First-principles data

asymmetric 104° (2 3̄ 5)/(1̄ 0 1̄) GB in MnP-type NiSi with interstitial C, site ranked 1 of 147 from the most stable by a learned potential, 0.79 solute atoms per nm²; RPBE (remark: not checked against measurements; may depend on the cell's size); E(segregated) − E(most stable site in bulk NiSi) -1.50 eV